According to r2SCAN, HfTiGe (P4/nmm) has a near-Fermi-level density of states (DOS, window half-width ≈ 0.4 eV) of 0.722 states/eV per atom.
According to r2SCAN+rVV10, scandium replacing cobalt in delafossite PdCoO₂ (1 out of 7) has a near-Fermi-level density of states (DOS, window half-width ≈ 0.4 eV) of 0.184 states/eV per atom.
At the r2SCAN level, lead replacing silver (next to 4 Ag, 5 Al and 4 Cu) in Ag₃CuAl₃ (I4mm) (1 out of 15) shows a near-Fermi-level density of states (DOS, window half-width ≈ 0.4 eV) of 0.318 states/eV per atom.
At the PBEsol level, a neutral tellurium monovacancy (site 2 of 3) in Pt₃PdTe₈ (C2/m) (supercell size: 36 atoms) shows a near-Fermi-level density of states (DOS, window half-width ≈ 0.4 eV) of 0.439 states/eV per atom.
According to BEEF-vdW, neutral antisite indium on the titanium sublattice in Ti₆PtIn (Pm3̄) (supercell size: 32 atoms) has a near-Fermi-level density of states (DOS, window half-width ≈ 0.4 eV) of 1.233 states/eV per atom.
According to HSE06, neutral antisite silver on the gold sublattice in Au₂Ag₇InSn₂ (Amm2) (supercell size: 36 atoms) has a near-Fermi-level density of states (DOS, window half-width ≈ 0.4 eV) of 0.273 states/eV per atom.
According to WC, La₃Y₃ScSe₈ (R3̄m) has a near-Fermi-level density of states (DOS, window half-width ≈ 0.4 eV) of 0.520 states/eV per atom.
According to r2SCAN, B substituting for C (site 7 of 8) in HfTiC2 (R3m) (4.17% B) has a near-Fermi-level density of states (DOS, window half-width ≈ 0.4 eV) of 0.156 states/eV per atom.